Calculated properties

* ordered Sb<sub>2</sub>S<sub>1.5</sub>Te<sub>1.5</sub>, Sn<sub>Sb</sub> (site 2 of 2) in a sheet, 1 in 8: PBE+D3 (remark: doubtful) work function 5.08 eV
* SiGe in Pnma, (001) surface, 3.4 Å film, hydrogen-capped: PBE distance between the film's outermost nuclei other than H 1.099 Å, shortest distance between two atoms other than H 2.367 Å
* LaCu2 in P6/mmm, (11-20) surface, 8.5 Å film: PBE+D4 work function 3.44 eV
* ordered Sc<sub>0.5</sub>Al<sub>0.5</sub>N in R-3m, C<sub>N</sub>, 1 in 14: PBE (remark: doubtful: it includes the strain energy of another functional's geometry) substitution energy 3.88 eV
* Co<sub>2</sub>Fe(001) surface in Cmcm, 4.1 Å film: vdW-DF-cx work function 4.79 eV
* Al<sub>6</sub>WTi(010) surface in C2/m, 3.8 Å film: PBE surface energy 1.86 J/m2
* CrTiS<sub>4</sub> in P2/m: r2SCAN net moment 0.36 μB/atom
* Fe<sub>2</sub>CaPAs(100) surface in I4mm, 3.9 Å film: PBEsol net moment 0.66 μB/atom
* Ti<sub>3</sub>S<sub>4</sub>(0001) surface in P6<sub>3</sub>/m, 5.0 Å film: PBEsol (remark: doubtful) work function 4.49 eV
* SnCuAg<sub>2</sub>(010) surface in P2<sub>1</sub>/m, 4.6 Å film: rev-vdW-DF2 (remark: doubtful: it includes the strain energy of another functional's geometry) surface energy 0.75 J/m2
* tungstic oxide (WO<sub>3</sub>) in Pm-3m, neutral F<sub>i</sub>, 32-atom cell, W-rich: PBEsol (remark: doubtful: it includes the strain energy of another functional's geometry) defect formation energy 0.73 eV
* titanium orthosilicate (TiSiO<sub>4</sub>) in Cmmm, (010) face, 9.5 Å film: PBEsol+U (remark: doubtful: it includes the strain energy of another functional's geometry) surface energy 1.31 J/m2
* FeB-type hafnium monosilicide(001) surface, 10.3 Å film: PBEsol work function 4.23 eV
* wurtzite-derived beta-copper(I) gallium oxide(100) surface, 8.0 Å film: PBEsol mean distance to the nearest neighbour 1.848 Å, distance between the film's outermost nuclei 6.307 Å, shortest distance between two atoms 1.790 Å
* NaSbTeSe in P2/m: r2SCAN volume 29.0 Å³/atom
* tantalum disilicide (TaSi<sub>2</sub>) in I4/mmm, (001) face, 12.2 Å film: revPBE density of states within about 0.2 eV of the Fermi level 0.320 states/eV per atom